HSE06 run on YGa3O6 (R3) (remark: doubtful: it includes the strain energy of another functional's geometry) finished: formation energy referenced to the R-3c phases of Ga2O3 and Y2O3 = 47.86 meV/atom